DFT results

Q: What does HSE06 hybrid DFT give for Cu₂Hf₃PtZn₃ (101̄0) [No. 189] (17.7-Å-thick slab)?
A: The workfunction is 3.9 eV.

Q: What does optPBE-vdW give for MoNb₃Ru (110) [No. 63] (8.7-Å-thick slab)?
A: The workfunction is 4.1 eV.

Task: estimate the r2SCAN meta-GGA result for MnV₃ (110) [No. 225] (8.2-Å-thick slab).
Answer: workfunction 4.8 eV

Task: estimate the HSE06 hybrid DFT result for full-Heusler AlCo₂Mn (110) (9.9-Å-thick slab) (remark: doubtful).
Answer: workfunction 4.5 eV

Task: estimate the r2SCAN meta-GGA result for a (110)-cut slab of CaLaS₂ (~12 Å thick ({100} of the parent cubic lattice), outermost Ca replaced by Mg).
Answer: workfunction 2.3 eV

Q: What does HSE06 hybrid DFT give for a (101̄0)-cut slab of GeMn₂ (thickness ≈ 14 Å, Ni substituted for the outermost Mn) (remark: doubtful)?
A: The workfunction is 4.7 eV.

Q: What does r2SCAN meta-GGA give for AuBaMg (101̄0) [No. 189] (21.0-Å-thick slab)?
A: The workfunction is 2.2 eV.

Task: estimate the r2SCAN+rVV10 result for CrMo₂W (110) [No. 123] (6.5-Å-thick slab).
Answer: workfunction 4.9 eV

Q: What does GGA-PBEsol give for AgPd₃Zn (001) [No. 12] (7.0-Å-thick slab)?
A: The workfunction is 4.6 eV.

Q: What does DFT-LDA give for InSn (110) [No. 141] (8.6-Å-thick slab)?
A: The workfunction is 4.1 eV.

Task: estimate the GGA-PBEsol result for Al₄LaY₅ (110) [No. 123] (7.5-Å-thick slab) (remark: doubtful: the cell's symmetry or starting geometry may have kept it from a lower structure).
Answer: workfunction 3.5 eV

Q: What does HSE06 hybrid DFT give for La₆RuSn₂ (101̄0) [No. 189] (7.3-Å-thick slab)?
A: The workfunction is 2.7 eV.

Q: What does GGA-PBEsol give for BaCaGe (100) [No. 62] (17.0-Å-thick slab)?
A: The workfunction is 3.6 eV.

Task: estimate the r2SCAN+rVV10 result for a nanosheet of CrSe₈V₃ [No. 166] (1L).
Answer: workfunction 5.6 eV

Q: What does HSE06 hybrid DFT give for a (100)-cut slab of Ag₃Au₄Pd (~10 Å thick ({110} of the parent tetragonal lattice))?
A: The workfunction is 4.7 eV.

Q: What does WC give for Fe₅Ni₇ (100) [No. 12] (10.5-Å-thick slab)?
A: The workfunction is 4.4 eV.

Q: What does r2SCAN meta-GGA give for the (10-10) surface of LaScNi2Sn2 [P-3m1] (3.8 Å film)?
A: The workfunction is 4.3 eV.

Task: estimate the r2SCAN meta-GGA result for the (110) surface of Pd5Sn2 [Ibam] (11.5 Å film).
Answer: workfunction 4.6 eV

Q: What does DFT-LDA give for BiGa₂Sn₂ (100) [No. 127] (12.8-Å-thick slab)?
A: The workfunction is 4.3 eV.

Task: estimate the HSE06 hybrid DFT result for the (10-10) surface of CoNi2Zn [R-3m] (4.3 Å film).
Answer: workfunction 4.3 eV

Task: estimate the HSE06 hybrid DFT result for C14 Laves phase Ag₂K (101̄0) (9.9-Å-thick slab).
Answer: workfunction 2.2 eV

Task: estimate the GGA-PBEsol result for Cu₂GdGe₂ (100) [No. 139] (8.1-Å-thick slab).
Answer: workfunction 4.2 eV

Q: What does r2SCAN+SOC give for the (010) surface of Zr3Pt3ZnAl2 [Amm2] (18.3 Å film)?
A: The workfunction is 4.0 eV.

Q: What does DFT-LDA give for Al₁₂V (001) [No. 204] (7.5-Å-thick slab)?
A: The workfunction is 4.2 eV.